DFT results

At the LAK on r2SCAN geometries level, an In atom (bonded to 5 O; to 6 O without the defect; 2.46 Å from the defect) at an O vacancy holding two H (charge +2; as one H on metal and a hydroxyl; the missing O was bonded to 1 In, 1 Ga and 2 Zn; nearest metals Ga at 1.8 Å, Zn at 2.1 Å, In at 2.5 Å, Zn at 2.9 Å and Zn at 3.5 Å) in amorphous phase of In-Ga-Zn-O with 4:2:3 cation stoichiometry (remark: such values missed their lab check, which had only other elements; a learned potential made the glass) shows a quadrupole coupling C_Q of ¹¹⁵In of 269 MHz.